| Formula | Symmetry | Case | Method | Result | measured |
|---|---|---|---|---|---|
| BaSrBi6 | P4/mmm | - | GGA-PBEsol | DOS near E_F (about ±0.4 eV) 0.546 states/eV per atom | - |
| Ga2AlP3 | Imm2 | (010) surface, 11.7 Å film | PBE0@PBE | ionization energy 6.3 eV | - |
| WMoS2Se2 | Cm | - | r2SCAN+D3(BJ) | reciprocal of the direction-averaged inverse hole effective mass 0.774 m_e | - |
| WGeSi | I4mm | - | PET-MAD-S 1.6 (machine-learned potential) | polycrystalline shear modulus in the Voigt-Reuss-Hill approximation 151.5 GPa; E_VRH 358.6 GPa; elastic stiffness constant C11 347.2 GPa; elastic stiffness constant C12 108.0 GPa; elastic stiffness constant C13 95.10 GPa; elastic stiffness constant C33 412.8 GPa | - |
| vacancy-ordered double perovskite Cs2TeCl6 | Fm-3m | - | r²SCAN | unit-cell parameter a 10.57 Å; density 3.406 g/cm³; mean nearest-neighbour (NN) spacing 2.820 Å; minimum interatomic distance 2.558 Å | a = 10.47 Å (K2PtCl6 type (J1_1)), density 3.5 g/cm³ (K2PtCl6 type, 298 K, pycnometry in CCl4) |
| In3PAsSb(010) surface | Cm | 8.7 Å film | PBEsol+D3 | electron affinity χ 3.9 eV | - |
| V2AlC MAX phase | P63/mmc | (10-10) surface, 12.6 Å film | GGA-PBE | mean nearest-neighbour (NN) spacing 2.178 Å; geometric slab thickness excluding atomic radii 11.63 Å; minimum interatomic distance 1.957 Å | - |
| GaB5As6 | Pmm2 | neutral B vacancy (VB) (site 3 of 3), 24-atom cell | GGA-PBEsol | calculated gap between the highest occupied and lowest unoccupied levels 0.000 eV | - |